Computed values

An ordered monolayer of the carboxylic acid C13H10O2 (R-COOH → RCOO* + ½ H2, R = biphenyl-4-yl) on pristine (0001) facet of Co (Γ = 4.76 molecules nm⁻², 2/cell) was studied in BEEF-vdW on rev-vdW-DF2 geometries (remark: not checked against measurements; uncertain by about 0.2 μB), where its adsorbate-induced shift in the spin moment of the FM slab equals -0.1 μB per molecule.
the gas-phase protolysis WBr3F2 + HF → WBr2F3 + HBr was studied in ωB97X-D3(BJ), where its activation entropy ΔS‡ at 298 K and 1 bar for the doublet pathway from isolated reactants equals -147.6 J/(mol K) and its ΔZPVE from the separated reactants to the doublet TS equals -4.4 kJ mol⁻¹.
Within LAK on r²SCAN geometries, F-43m InSb containing 4.5×10²⁰ cm⁻³ of Y_In defects (3.12% of In sites) (periodically repeated neutral impurity, at the pure host's r2SCAN+rVV10 lattice constants, SOC not included) (remark: not checked against measurements) is found to have a ΔE_VBM (doped minus undoped, host cores aligned) of -0.067 eV, a VBM spectral weight of 96 %, an Y-projected weight of the valence-band edge of 2.4 %, a CBM energy of the doped crystal relative to the pristine CBM, after alignment at the host cores of 0.072 eV, a conduction-band-edge spectral weight after doping of 91 % and an Y contribution to the conduction band minimum of 0.2 %.
Within LAK on r²SCAN geometries, an O atom (bonded to 3 In; 2.93 Å from the defect) at an O vacancy with one H 2.1 Å away (charge -1; as H on metal; the missing O was bonded to 3 In; the metals nearest to the vacant site are In at 1.6 Å, In at 1.8 Å, In at 2.1 Å, In at 3.6 Å and In at 3.8 Å) in am-In₂O₃ (remark: such values missed their lab check; a learned potential made the glass; it may ionize in a larger cell; metals trap two of the electrons, and in HSE06 such forms are almost never as stable as charge +1) is found to have a ¹⁷O quadrupolar coupling constant C_Q of 4.18 MHz.
Within ωB97M-V//r²SCAN+rVV10, OH adsorbed on bare β-Si3N4(10-10) (coverage 0.76 per nm², intact) (remark: not checked against measurements) is found to have a binding energy to the surface (negative if bound) of -5.01 eV.
A defect pair of a P-for-Si substitution and a B-for-Si substitution (PSi–BSi) in zircon-type HfO₄Si (charge state 0, Cs symmetry) was studied in DFT-r2SCAN, where its average P–O bond length over 4 bonds to the defect P equals 1.539 Å, its average B–O bond length over 4 bonds to the defect B equals 1.511 Å and its total spin magnetic moment equals 0 μB.
The band of the C-H stretch of CH3 bonded to N (the 2nd highest in wavenumber of 3 such; 2 modes per cell) at the reacting site after the step Hf(NMe2)4 → Hf(NMe2)3* + NMe2* on unpassivated Ge(100) reconstructed into asymmetric dimers with p(2×2) periodicity (cell area 1.3 nm²) was studied in r²SCAN+rVV10 (remark: the product may have lower forms), where its ω_harm (lowest mode of the band) equals 2891 cm^-1 and its highest harmonic normal-mode frequency within the band equals 2910 cm^-1.
A Sn-for-P substitution (SnP) in cubic GaP (total magnetic moment 2 μB for q = +1 and 1 μB for q = 0) was studied in DFT-HSE06 (remark: the spin is unsure; such energies were too low in their lab check), where its vertical transition energy for radiative electron capture, initial charge state +1 equals 1.79 eV, its vertical photoionisation energy for electron release from charge state 0 equals 2.20 eV, its vertical PL energy, valence band hole captured by the defect at q = 0 equals 0.05 eV and its vertical absorption energy for exciting a valence band electron to the defect at charge +1 equals 0.47 eV.
An ordered monolayer of the phosphonic acid C12H11O3P (R-PO(OH)2 → RPO3H* + ½ H2, R = biphenyl-4-yl) on pristine (110) facet of Ta was studied in rev-vdW-DF2 (remark: not checked against measurements; a small difference, which magnifies errors), where its differential reaction energy per molecule from 3.72 to 4.35 molecules/nm² (negative = favorable) equals -3.2 eV.
The reaction O-H* + AlCl3 → O-AlCl2* + HCl (first ligand exchange) on hydroxylated α-Al2O3(0001), with 5.1 terminal OH and 5.1 bridging OH per nm² (1.37 nm² cell) was studied in RPBE//r²SCAN+rVV10 (remark: not checked against measurements), where its energy of the separated products relative to the separated reactants equals -0.68 eV.
the gas-phase ligand exchange Ta(CH3O)5 + Si2H6 → TaH(CH3O)4 + CH3OSiH2SiH3 was studied in ωB97X-D3(BJ), where its change in entropy from reactants to products at 298 K and 1 bar equals 19.3 J/(mol K) and its zero-point energy correction to the reaction enthalpy equals 1.5 kJ mol⁻¹.
An H on metal at an O vacancy holding one H (charge -1; with two electrons trapped on metals) in amorphous indium gallium zinc oxide with an atomic ratio of In:Ga:Zn = 1:1:4 was studied in HSE06 on r²SCAN geometries (remark: such values missed their lab check, which had only other elements; a learned potential made the glass; most sites may ionize in a larger cell; some sites include a lasting rearrangement of the glass; most sites are probably less stable than at charge +1), where its average absolute quadrupolar coupling constant C_Q of H-2, 9 sites bonded to 2 Zn equals 0.065 MHz and its average absolute quadrupolar coupling constant C_Q of H-2, 3 sites bonded to 3 Zn equals 0.048 MHz.